Computed values

According to DFT (r2SCAN), Hf3Ta5V4 (I4mm) has an electronic DOS in a window of about ±0.4 eV centered on the Fermi energy of 1.233 states/eV per atom, a maximum zone-centre vibrational frequency of the computational cell of 264.2 cm-1 and a Ta2V–Hf2V mixing energy (P4/nmm endmembers as reference) of 43.29 meV per atom.
According to DFT (r2SCAN), Ti4NiZn (P4/mmm) has an electronic DOS in a window of about ±0.4 eV centered on the Fermi energy of 0.776 states/eV per atom.